DFT results

| Compound | Space group | System | Method | Remark | Result |
|---|---|---|---|---|---|
| La2Ti2O7 | Cmc21 | +1.2% shear strain between [010] and [100] | r2SCAN meta-GGA | doubtful | hole mass (harmonic mean over directions) 3.983 m_e |
| InGa2AlAs4 | Cm | - | revPBE | - | theoretical smallest direct gap 0.538 eV |
| Hg2SSe | Cm | biaxially strained by +2.4% in the (010) plane, cell otherwise fixed | PET-OMAD-S (machine-learned potential) | - | energy relative to the unstrained cell 10.93 meV/atom; mean in-plane stress, positive in tension 2.553 GPa |
| GaSb | Pmmn | - | DFT (PBE) | - | volume 24.2 Å³ per atom |
| Zn2SeTe | P3m1 | - | PET-OMat-S+D3(BJ) (machine-learned potential) | - | volume 25.4 Å³ per atom |
| SnGe2SiO8 | P2/m | (001) biaxial strain, ε = +1% | DFT (PBEsol) | - | static dielectric constant 13.5 |
| ZrMoN2 | P-6m2 | +1% uniaxial strain along [1-100] | DFT (PBE) | - | volume 11.1 Å³ per atom |
| SnHfO4 | F-43m | - | DFT (PBEsol) | - | lowest optical phonon at the zone centre (negative if imaginary) 20.70 cm⁻¹; mean electronic relative permittivity 2.288; long-wavelength refractive index (mean over directions) 1.512; birefringence (extraordinary less ordinary index) 0.000 |
| WTiSi2 | P-6m2 | - | DFT (PBE) | - | bulk modulus 169 GPa |
| CdI2-type TiTe2 | - | (0001) biaxial strain, ε = +3% | PBE+D3(BJ) | without LO-TO splitting | highest zone-center phonon 268 cm⁻¹ |
| MnFeCo2 | P4mm | ε_[100] = +1%, uniaxial | MEAM (force field) | - | volume 11.5 Å³ per atom |
| SnSi2O6 | C222 | ε_[010] = +2%, uniaxial | DFT (PBE) | - | volume 16.6 Å³ per atom |